When orthorhombic SrCaZnAs2 in Cmc21 is calculated with PBEsol, the softest optical mode frequency at q = 0 (negative if unstable) is 77.46 cm^-1.
We ran PET-OMAD-S (machine-learned potential) on hexagonal La2Pd2SiAs in P-6m2 and found that its softest optical mode frequency at q = 0 (negative if unstable) is -37.06 cm^-1.
When trigonal Pd4Cu3Ga2 in P-3m1 is calculated with PET-OMat-S (machine-learned potential), the softest optical mode frequency at q = 0 (negative if unstable) is 70.16 cm^-1.
We ran PBEsol on cubic YRhSb in F-43m and found that its softest optical mode frequency at q = 0 (negative if unstable) is 123.1 cm^-1.
We ran PBEsol on hexagonal IrZnIn2 in P63/mmc and found that its softest optical mode frequency at q = 0 (negative if unstable) is 57.34 cm^-1.
We ran PBEsol on Fe5PtPdNi3 in Amm2 and found that its softest optical mode frequency at q = 0 (negative if unstable) is 102.4 cm^-1.
When LiScAuAl in F-43m is calculated with PET-OMat-S (machine-learned potential), the softest optical mode frequency at q = 0 (negative if unstable) is 167.2 cm^-1.
We ran PBEsol on trigonal Sc2Zr3N4 in P-3m1 and found that its softest optical mode frequency at q = 0 (negative if unstable) is 49.19 cm^-1.
When monoclinic Sc2NiCu6 in C2/m is calculated with MACE-MPA-0 (machine-learned potential), the softest optical mode frequency at q = 0 (negative if unstable) is 98.89 cm^-1.
When cubic MnRhNiAl in F-43m is calculated with PET-OMat-S (machine-learned potential), the softest optical mode frequency at q = 0 (negative if unstable) is 177.4 cm^-1.
We ran PBEsol on rhombohedral Pt2AuSn4 in R-3m and found that its softest optical mode frequency at q = 0 (negative if unstable) is 42.15 cm^-1.
We ran MACE-MPA-0 (machine-learned potential) on tetragonal LaCu2SnSb in P4/nmm and found that its softest optical mode frequency at q = 0 (negative if unstable) is -47.13 cm^-1.